{"compound": "clean NiSi(010) (Pnma setting, b the shortest axis)", "system": "surface Si atom (bonded to 4 Ni and Si, and to Si of the adsorbate; 0.1 Å above the adsorbate-free surface's top heavy atom) beside reacted SiCl4 (split into Cl3Si (on Ni and Si) and Cl (on Si)), areal coverage of 0.89 per square nanometer", "method": "r2SCAN+rVV10", "remark": "the thin slab distorts; the surface is metastable, as it has a lower form; other products may be lower", "shortest bond length Si-Ni [Å]": 2.27, "longest bond length Si-Ni [Å]": 2.43, "bond length Si-Si [Å]": 2.48, "bond length Si-Si (to the adsorbate) [Å]": 2.34}